compound  space group  case  functional  remark  net spin moment of the cell [μB]  largest spin moment on one atom [μB]
InSi2TaO8  I-4m2  lead substitutional on indium, 1 in every 4 substituted  optB86b-vdW  -  0.925  0.306
GaAl2Sb3  P3m1  silicon substitutional on gallium (site 1 of 2), 1 in every 6 substituted  B3LYP  doubtful  0.003  0.000
Na4PBr  R-3m  sulfur substitutional on bromine, 1 in every 4 substituted  DFT (PBEsol)  doubtful: the moment doesn't fit the electron count, so bands are partly filled on this k-mesh  0.776  0.072
Ga4TeSe2S  P3m1  neutral gallium on the selenium site (site 1 of 2), 32-site supercell  r2SCAN+rVV10  doubtful: the moment doesn't fit the electron count, so bands are partly filled on this k-mesh  0.778  0.156
Mg2Cd2Se3Te  P3m1  neutral vacancy on the cadmium sublattice (next to 4 Se), 32-site supercell  PBE+D3(BJ)  doubtful: the moment doesn't fit the electron count, so bands are partly filled on this k-mesh  0.919  0.156
Ga3AlPAs3  Amm2  neutral As interstitial, 32-atom cell  PW91  doubtful  0.329  0.045
zinc-blende BP  F-43m  Si substituting for P, 1 in 27  DFT (r2SCAN)  doubtful: the moment doesn't fit the electron count, so bands are partly filled on this k-mesh  0.777  0.033
TiSnS3Se  P3m1  neutral vacancy on the titanium sublattice, 24-site supercell  PBE+D3(BJ)  doubtful: the moment doesn't fit the electron count, so bands are partly filled on this k-mesh  0.985  0.100
TiO2  P6222  nitrogen substitutional on oxygen, x_N = 16.7%  DFT (PBEsol)  -  1  0.554
t-HfO2  -  lanthanum substitutional on hafnium, biaxial ε_∥ = +0.5% on (001), doping level 1/8  DFT (PBEsol)  -  0.927  0.077
CrSiTe3  R-3  neutral chromium self-interstitial, 30-site supercell  rVV10  doubtful: the moment doesn't fit the electron count, so bands are partly filled on this k-mesh  23.12  3.650
InGaZnO4  R3m  neutral vacancy on the indium sublattice, 28-site supercell  PBEsol+D3(BJ)  -  3  0.310